DFT results

compound & space group & case & functional & remark & mean biaxial stress (tension positive) [GPa] \\
\hline
zinc-blende ZnS & F-43m & +1.6% biaxial strain in the (001) plane & PBEsol & doubtful & 1.196 \\
B2 MgAg & No. 221 & +3% biaxial strain in the (001) plane & r²SCAN & doubtful: the k-mesh, or the interpolation on it, may be too coarse & 2.709 \\
body-centered cubic elemental lithium & - & -1.5% biaxial strain in the (111) plane & MEAM (force field) & - & -0.134 \\
Al1 Ga1 P2 & No. 115 & +2% biaxial strain in the (001) plane & PBEsol & doubtful & 2.352 \\
GaBNAs & P-6m2 & -1% biaxial strain in the (0001) plane & PBE+D3(BJ) & doubtful & -5.692 \\
Ca1 Ga1 H1 Si1 & No. 156 & -1.5% biaxial strain in the (0001) plane & PBEsol & doubtful & -3.106 \\
B1 Ga1 P1 Sb1 & No. 156 & +3% biaxial strain in the (0001) plane & PBEsol & doubtful & 6.082 \\
B1 barium monosulfide & - & +2.4% biaxial strain in the (001) plane & PBEsol & - & 2.377 \\